## amorphous indium gallium oxide with an atomic In:Ga ratio of 1:5, O atom (neighbours Ga at 1.87 Å (which has 4 O), Ga at 1.94 Å (5 O), Ga at 1.96 Å (5 O)), melt-quench model no. 7, without defects, 1 eV smearing, energy calibration from the experimental ZnO peak position
r2SCAN with a full core hole results
remark: not checked against measurements; a learned potential made the glass
O K-edge XAS peak cross-section (1st of 3 peaks): 1.18 Mb
σ_peak (O K-edge, 2nd of 3 peaks): 0.72 Mb
O K-edge absorption cross section at the 3rd of 3 peaks: 0.46 Mb

## single Mn adatom on bare W-terminated WC(0001), unreacted adsorbed state
DFT-PBEsol results
remark: the same calculation in r2SCAN+rVV10 missed its lab check
E_b = E_slab + E_atom − E_slab+atom: 3.49 eV

## amorphous In-Ga-Zn oxide (In:Ga:Zn = 4:1:1), O atom (bonded to 4 In at 2.05 to 2.53 Å), defect-free, quenched sample 7
DFT-r2SCAN results
remark: such values missed their lab check; a learned potential made the glass
C_Q(¹⁷O): -3.13 MHz
electric field gradient asymmetry parameter: 0.46

## H₃PO₄-induced splitting of WO₂(OH)-OWO₂OH (WO₃ model cluster) at its W–O bond under aqueous conditions, 1 explicit waters added, 1 mol/L etchant, incoming group attaches to the metal first
r2SCAN-D4/SMD//B3LYP-D4 results
remark: this method missed its lab check; includes the metal's uptake of water; the metal may hold too few waters; forms with a further bridge, which can be much lower, were left out
Gibbs free energy change from the separated reactants to the product complex at 25 °C: -8.8 kJ mol⁻¹

## acetylacetone (enol) adsorbed on AlN(0001), with three F for every four top Al atoms, coverage 1.00 per nm², intact
rev-vdW-DF2//r2SCAN+rVV10 results
remark: not checked against measurements; the slab has an unscreened polarization field; a bond of the surface opens
adsorption energy (negative if bound): -3.49 eV

## β-Ga₂O₃ (010) surface without adsorbates, O atom (in C4H10AlO; bonded to C and Al, and to Ga of the surface) of reacted AlMe2(OiPr) (split into C4H10AlO (on Ga and O) and CH3 (on Ga)), 0.73 nm⁻² coverage
r2SCAN ΔSCF on r2SCAN+rVV10 geometries results
remark: not checked against measurements; the surface is metastable, as it has a lower form; other products may be lower
shift in oxygen 1s binding energy from that of oxygen bonded to carbon and aluminum in dimethylaluminium isopropoxide vapour: 0.55 eV
initial-state part of the O 1s shift (relative to O bonded to C and Al in gaseous AlMe2(OiPr)): 1.95 eV
final-state (screening) part of the O 1s shift (relative to O bonded to C and Al in gaseous AlMe2(OiPr)): -1.40 eV

## cubic indium oxide, Tc atom occupying an In lattice site, charge +2, spin 1, on the In site with 6 O at a mean 2.19 Å, about C2 symmetry, nucleus: Tc with 6 O at 1.90 to 2.13 Å, part of the defect and with the most spin
DFT-HSE06 results
remark: transition-metal guests' couplings missed their lab check; the orbital term is left out, and may be large
a_iso for technetium-99: -319 MHz
technetium-99 anisotropic hyperfine coupling b (A∥ = a + 2b): 44.4 MHz

## N diffusion along the coincidence interface of Mo(110) with N-terminated WC-type TaN(0001), 15:14 surface unit cells, twist angle 0.4°, in-plane strain in TaN of 1.4% and -0.7%
RPBE results
remark: the same calculation in r2SCAN missed its lab check; an idealized interface
relative energy of substitutional N, referenced to the most stable N state there: 1.11 eV
interstitial N energy relative to the most stable N site there: 0.00 eV

## one additional C atom incorporated in an amorphous Ru₇₂B₂₈ matrix, in one cell, at the highest saddle of the easiest endless path, with nearby atoms Ru 1.89, Ru 1.90, Ru 2.05, Ru 2.13, Ru 2.31 Å away
DFT-r2SCAN results
remark: a learned potential made the glass; no mode is imaginary here, as the unstable one also moves the host
ν_min of the three C modes (host fixed): 309 cm^-1
C vibrational frequency (host atoms fixed, middle of three modes): 413 cm^-1
frequency of the highest of three localized C vibrations with the host held fixed: 839 cm^-1

## iridium (space group Fm3̄m), randomly distributed substitutional Ta on Ir sites, defect-to-lattice-site ratio 12.0:100
DFT-PBEsol results
d_min(Ta–Ta): 2.75 Å
d_min(Ta–Ir): 2.60 Å
d_min(Ir–Ir): 2.64 Å

## CHOH on F-precovered Mo(321) (10.8 F/nm²), periodic surface cell of 1.11 square nanometres
r2SCAN+rVV10//rev-vdW-DF2 results
remark: the same calculation in rev-vdW-DF2 missed its lab check on clean surfaces
formation energy (gas-phase references: CH₄, H₂O, H₂): 2.10 eV
coverage-induced change in adsorption energy from the clean surface (positive if weaker): 1.07 eV

## monoclinic hafnium oxide, O vacancy neighboring a S atom occupying an O lattice site, O sites with 3 Hf ligands, mean bond length 2.08 Å, and 3 Hf ligands, mean bond length 2.08 Å, net spin moment 0 μB when the charge is 0 and 1 μB when it is -1, metastable geometry at charge 0
DD-r2SCAN results
remark: one charge is never the lowest (negative U); the host also self-traps holes; such values missed their lab check
vertical emission energy for radiative capture of a hole by the defect in charge state -1: 4.89 eV